First-principles data

r2SCAN+rVV10 run on clean (111) surface of platinum, band of the Pt-O stretch of O bonded to Pt and Ru (mixed with the symmetric Pt-O stretch of O bonded to three Pt; 2 modes per cell) at the reacting site after the step RuO4 → RuO3* + O*, 1.1 nm² cell (remark: the product may have lower forms) finished: average length of the bonds undergoing the stretching vibration = 2.028 Å, k∥ (Cartesian, interatomic, along the bond) = 8.1 eV/Å²
r2SCAN+rVV10//rev-vdW-DF2 run on the reaction HCOOH* → CHOH* + O* on Mo(110) precovered with 2.7 CH2CHCH2 per nm², 1.12 nm² cell (remark: not checked against measurements; an adsorbed state may be short-lived) finished: reaction energy with each species adsorbed separately = -1.28 eV
vdW-DF2 run on Ti(OiPr)4 adsorbed on bare TiN(111), ending in Ti, coverage 0.68 per nm², intact (remark: the same calculation in r2SCAN+rVV10 missed its lab check; may include a change of the slab's magnetic state; at best metastable, as a reacted form is lower in r2SCAN+rVV10) finished: adsorption energy, negative when adsorption is favourable = -2.95 eV
RPBE ΔSCF on r2SCAN+rVV10 geometries run on bare W(110), surface W atom (bonded to 10 W, and to N of the adsorbate; 0.1 Å above the adsorbate-free surface's top heavy atom; one of 2 alike) beside the adsorbed product of the step SiH3(NiPr2) → SiH3* + NiPr2*, coverage 0.88 per nm² (remark: its lab check passed, but had no case like this; the product may have lower forms) finished: W 4f7/2 BE (vs. EF, one-point calibration to experiment) = 31.24 eV, W 4f7/2 chemical shift referenced to the substrate's own W 4f7/2 line = -0.16 eV
HSE06 on r2SCAN geometries run on In-Ga-Zn oxide (amorphous, 5:1:3 metal atomic ratio), O atom (bonded to 4 In; 2.83 Å from the defect) at interstitial H (charge -1; as a hydroxyl; nearest metals In at 2.5 Å, In at 2.5 Å, Zn at 2.5 Å, In at 2.6 Å and In at 2.7 Å) (remark: such values missed their lab check; a learned potential made the glass; it may ionize in a larger cell; metals trap two of the electrons, and in HSE06 such forms are almost never as stable as charge +1; includes a lasting rearrangement of the glass; the sign means little, as η is near 1) finished: ¹⁷O C_Q = 1.22 MHz
DD-PBE0 + transition-state theory with r2SCAN prefactors run on H at an O vacancy site in amorphous In Ti oxide with In and Ti in the atomic ratio 5:1, mean over sites (remark: a learned potential made the glass; not checked against measurements; in r2SCAN it would probably ionise first at some sites) finished: log₁₀ Γ (Γ in s⁻¹), minimum-barrier hop from metal-bonded H to hydroxyl, charge +1, T = 100 °C = -0.9, log₁₀ Γ (Γ in s⁻¹), minimum-barrier hop from metal-bonded H to hydroxyl, charge +1, T = 250 °C = 3.1, log₁₀ Γ (Γ in s⁻¹), minimum-barrier hop from metal-bonded H to hydroxyl, charge +1, T = 400 °C = 5.4
LAK on r2SCAN geometries run on Ga-Zn-O in the amorphous phase (Ga:Zn at. ratio 1:2), Zn atom (bonded to 4 O at 1.88 to 2.11 Å), defect-free, quenched sample 4 (remark: such values missed their lab check; a learned potential made the glass) finished: ⁶⁷Zn NQCC (C_Q) = -25.7 MHz
HSE06-D3(BJ)//r2SCAN+rVV10 with a ωB97M-V cluster correction run on Ge(110) surface with H termination, reaction GeH3(g) + H* → GeH4(g) (abstraction by a radical) at a surface Ge atom, 1.36 nm² cell (remark: r2SCAN+rVV10 missed its lab check on barriers; no saddle was found) finished: overall kinetic barrier for reaction and desorption (largest cumulative climb between any state and a later one) = 0.22 eV
rev-vdW-DF2 run on reaction Rh(EtCp)(CO)2* → Rh(cyclo[C(CHCH3)CHCHCHCH])(CO)2* + H* on Rh(111) precovered with 7.6 CO per nm², 1.57 nm² cell (remark: this method missed its lab check on clean surfaces' barriers) finished: reaction barrier measured from the adsorbed reactant = 0.63 eV, ΔEa,app (covered − clean), with gas-phase reference states = 0.54 eV
PBEsol on HSE06 geometries run on HfO2 in Pca21, La on Hf's site next to Ta on Hf's site, charge +1, spin 1/2, about C1 symmetry, nucleus: La with 8 O at 2.29 to 2.91 Å, part of the defect, 2.31 Å from the atom with the most spin (remark: a lower, rearranged state exists; the electron may be partly the host's own; the isotropic part lacks core polarization) finished: ¹³⁹La isotropic hyperfine coupling constant = 84.8 MHz, anisotropic HF constant b of ¹³⁹La (defined by A∥ = a + 2b) = 51.2 MHz
PBEsol ΔSCF on HSE06 geometries run on SiO2 on GaN(1-100), Ga atom (bonded to 1 O at 1.81 Å and 3 N at 1.85 to 2.00 Å; 1.8 Å from the defect's centre; 0.8 Å into the GaN from the interface) at an N dangling bond (backed by three Ga) (charge -1; 0.8 Å into the GaN from the interface) in a stack (remark: atoms' shifts narrowly missed their lab check; one small model of the interface) finished: Ga 2p core-level shift relative to the same atom in the defect-free structure = -1.07 eV, Ga 2p initial-state shift referenced to the same atom without the defect = -1.03 eV, ΔEB^final(Ga 2p), screening term only, vs. the same atom without the defect = -0.04 eV
r2SCAN run on nickel impurity at a Σ13 (510)/[001] symmetric tilt grain boundary in face-centered cubic copper, 1.02 solute atoms per nm² (remark: this method missed its lab check; the solute's site lies off the boundary plane) finished: lowest segregation energy E_seg,min with respect to the most stable solute site in bulk Cu (negative if bound) = 0.01 eV
r2SCAN + T-matrix and Boltzmann transport run on zincblende ZnSe in F-43m, cubic, point defect Ge_Zn, charge +2, no free-carrier scattering, 1e20 defects/cm³ (remark: this method missed its lab check on dopants that give free carriers; the defect's scattering is probably a little low; the change in the bonds probably reaches beyond the atoms calculated) finished: avg. phonon-defect scattering rate (ΔIFC only, f = 0.5 THz) = 0.019 ns⁻¹, avg. phonon-defect scattering rate (ΔIFC only, f = 1 THz) = 0.34 ns⁻¹, avg. phonon-defect scattering rate (ΔIFC only, f = 1.5 THz) = 5.8 ns⁻¹, avg. phonon-defect scattering rate (ΔIFC only, f = 2 THz) = 58 ns⁻¹, avg. phonon-defect scattering rate (ΔIFC only, f = 3 THz) = 40 ns⁻¹
CCSD(T)//ωB97X-D3(BJ) run on gas-phase dissociative ionization e⁻ + Si(OH)(OMe)3 → Si(OH)(OMe)2 + OCH3⁺ (rearranged) + 2 e⁻ (remark: not checked against measurements) finished: thermodynamic threshold energy at 0 K = 12.56 eV
DD-RSH-CAM run on sphalerite (ZnS), point defect Ti_Zn (remark: this method missed its lab check) finished: max. stable charge state q = 2 e, q_min (lowest stable charge state) = 0.00 e
TASK run on interstitial Cu defect in the near-interface region of model 2 of the SiO2/Si(001) stack, 2.7 Å into the Si from interface 1, bonded to 1 O + 6 Si at charge +1, bonded to 1 O + 1 Si at charge -1 (remark: one site in one model; includes a wider rearrangement of the stack; its depth differs with its charge) finished: U_eff = E(q+1) + E(q−1) − 2E(q) at q = 0 = -0.24 eV
r2SCAN with half a core hole run on amorphous In-Ga-Zn oxide (In:Ga:Zn = 2:1:3), O atom (of a hydroxyl; neighbours In at 2.16 Å (which has 6 O), In at 2.22 Å (5 O), Zn at 2.28 Å (5 O); H at 0.964 Å; 0.96 Å from the defect) at interstitial H (charge +1; as a hydroxyl; nearest metals In at 2.7 Å, In at 2.8 Å, Zn at 2.8 Å, Zn at 2.8 Å and Ga at 3.1 Å) (remark: such values missed their lab check; a learned potential made the glass; includes a lasting rearrangement of the glass) finished: O K-edge XANES onset shift (same atom, with defect minus without) = 2.09 eV, ΔE_centroid (O K-edge XAS, relative to the same atom without the defect) = 1.69 eV
HISS + transition-state theory with a kT/h prefactor run on a Ge dangling bond (backed by two Si and one Ge) near the interface of SiO2 on relaxed Si0.75Ge0.25(001), 0.9 Å into the Si0.75Ge0.25 from interface 1, total charge +1, reaction: Ge-H → bare Ge + H in a nearby bond (remark: one path at one site in one model; the products have a lower arrangement; the same calculation in HSE06 missed its lab check) finished: log10 of the ZPE-corrected reverse rate constant in s⁻¹ at 125 °C = 8.3, log10 of the ZPE-corrected reverse rate constant in s⁻¹ at 400 °C = 10.4
r2SCAN run on Ga2O3 in the amorphous phase, O atom (bonded to 3 Ga; 2.86 Å from the defect) at an O vacancy holding two H (charge 0; as two H on metals; the missing O was bonded to 3 Ga; nearest metals Ga at 1.8 Å, Ga at 1.9 Å, Ga at 2.0 Å, Ga at 2.8 Å and Ga at 3.2 Å) (remark: not checked against measurements; a learned potential made the glass; with the core hole its sign may differ) finished: ΔEB(O 1s, initial state) with respect to the pristine-film O average = 0.05 eV, defect-induced initial-state shift in the O 1s binding energy of the same atom = -0.04 eV
RPBE//rev-vdW-DF2 run on reaction Ru(CH2CHCHCH2)(PhEt)* → Ru(CH2CHCCH2)(PhEt)* + H* on Ru(10-15) precovered with 5.9 CO per nm², 1.69 nm² cell, PhEt: ethylbenzene finished: ΔEa,app (covered − clean), with gas-phase reference states = 1.84 eV
r2SCAN-D4/SMD//B3LYP-D4 with no outer waters run on aqueous conversion of [Co(C6H15NO3)(H2O)2]²⁺ (distorted octahedral, quartet, ligand bound by 3 alcohol OH and 1 amine N, protonated at coordinated alcohol O ×3) to [Co(C6H15NO3)(H2O)5]²⁺ (octahedral, quartet, ligand bound by 1 alcohol O, protonated at alcohol O ×2 and amine N), balanced by liquid water; ligand, in any protonation state: triethanolamine (remark: not checked against measurements) finished: change in standard Gibbs free energy at 25 °C = 26.6 kJ/mol
HSE06 (partly with r2SCAN force constants) + T-matrix and Boltzmann transport run on sphalerite ZnTe, point defect Si_Zn, neutral, Si relaxed off the site, like an interstitial beside a vacancy, 1e20 defects/cm³ (remark: the same calculation in r2SCAN missed its lab check) finished: LTC at 300 K with the defect modelled solely by its mass difference ΔM = 17.1 W/(m·K), lattice thermal conductivity at 300 K with defect scattering from force-constant changes only = 9.85 W/(m·K)
HSE06-D3(BJ)//r2SCAN+rVV10 with a ωB97M-V cluster correction run on β-Si3N4(10-10) with surface group densities of 4.5 nm⁻² for NH2 and 4.5 nm⁻² for NH, etch step (*N)2Si(OH)2 + H2O(g) + H2O(g) → (*N)Si(OH)3 + *NH + H2O(g) (H2O breaking the Si-N back bond, with a second H2O as the proton's relay; once the site has reacted with 1 H2O), 1.32 nm² cell (remark: r2SCAN+rVV10 missed its lab check on barriers) finished: E_act (adsorbed reactants → TS) = 2.82 eV, barrier height relative to the separated reactants = 1.47 eV, Ea,rev (from adsorbed products) = 2.18 eV
ωB97X-D3(BJ) run on post-reaction complex of the abstraction Ta(CH3O)5 + OH → Ta(CH3O)4(HCHO) + H2O in the gas phase, doublet finished: C–H distance (bond broken in the reaction) = 2.10 Å, bond order (Mayer) of the C–H bond broken on going from reactants to products = 0.16, O–H distance (bond formed in the reaction) = 0.98 Å, MBO(O–H) for the bond formed during the reaction = 0.90
RPBE ΔSCF on r2SCAN+rVV10 geometries run on clean (110) surface of tantalum, O atom (bonded to 3 Ta of the surface) of reacted OH (split into O (on Ta) and H (on Ta)), coverage 0.81 per nm² (remark: other products may be lower) finished: O 1s BE (vs. EF, one-point calibration to experiment) = 530.56 eV
r2SCAN+rVV10 run on polar orthorhombic (Pca21) ZrO2 with Tm on 6.25% of the cation sites and compensating vacancies on 1.56% of the O sites, stress-free, one quasi-random Zr30Tm2O63 cell, single domain, axis 1 the long one and 3 along the polarization as counted from fluorite (remark: not checked against measurements) finished: elastic stiffness constant C11 = 360 GPa, elastic stiffness constant C22 = 376 GPa, elastic stiffness constant C33 = 371 GPa, elastic stiffness constant C23 = 126 GPa, elastic stiffness constant C13 = 113 GPa, elastic stiffness constant C12 = 146 GPa
r2SCAN-D4/SMD//B3LYP-D4 run on H3O⁺-driven hydrolytic Si–C bond breaking in aqueous solution for Si(OH)3–C6H5, a cluster model of an unexposed or plasma-treated low-k film, 3 further explicit waters, etchant at 1 mol/L, direct path with no adduct (remark: this method missed its lab check; probably too high, as the hydronium must stay beside the bond) finished: free energy of the pre-reaction complex with respect to the isolated reactants at 25 °C = 17.7 kJ/mol, Gibbs free energy of the first transition state (H transfer) relative to the separated reactants at 25 °C = 107.6 kJ/mol, Gibbs free energy of the intermediate (bond intact) relative to the separated reactants at 25 °C = 74.7 kJ/mol, Gibbs energy of the second transition state relative to the separated reactants (Si-O forms and Si-C breaks, 25 °C) = 96.6 kJ/mol, ΔG of the product complex vs. separated reactants (25 °C) = -64.4 kJ/mol
LAK on r2SCAN geometries run on In-Zn-O in the amorphous phase (In:Zn at. ratio 2:1), O atom (bonded to 1 In and 3 Zn; 2.49 Å from the defect) at interstitial H (charge -1; as a hydroxyl; nearest metals Zn at 2.4 Å, Zn at 2.5 Å, Zn at 2.5 Å, Zn at 2.6 Å and In at 3.0 Å) (remark: such values missed their lab check; a learned potential made the glass; it may ionize in a larger cell; metals trap two of the electrons, and in HSE06 such forms are almost never as stable as charge +1; the sign means little, as η is near 1) finished: ¹⁷O C_Q = 2.57 MHz
ωB97X-D3(BJ) run on gaseous Ti(SiMe3)(OMe)3⁺, doublet, rearranged, cation of: trimethoxo(trimethylsilyl)titanium finished: vibrational zero-point energy = 6.532 eV
HSE06 run on substitutional Ga on the Si site near the interface of SiO2 on the polar faces of Al0.25Ga0.75N, 5.8 Å into the amorphous SiO2 from interface 2, the N face, (000-1), of Al0.25Ga0.75N against SiO2, at a site bonded to 4 O (remark: one site in one model; shallow levels aren't counted; includes a wider rearrangement of the stack) finished: stable charge state at the VBM of Al0.25Ga0.75N = 2 e, favored charge state under n-type-limit conditions, EF = EC of Al0.25Ga0.75N = -1 e
r2SCAN with HSE06 band edges run on α-quartz GeO2, point defect Si_i, with the pure elements as reservoirs (remark: a lower state may be missing; an unsure finite-size correction; the guest may have taken a host atom's site; not checked against measurements) finished: energy of defect formation with the Fermi level at the gap centre = -2.25 eV
DD-r2SCAN run on monoclinic ZrO2 in P21/c, monoclinic, point defect Y_Zr, net spin 1 μB at charge 0 and 0 μB at charge -1 (remark: the same atoms are lower as another defect; the host also self-traps holes; such values missed their lab check) finished: E_opt (vertical), hole photoionization to the valence band from charge 0 = 2.29 eV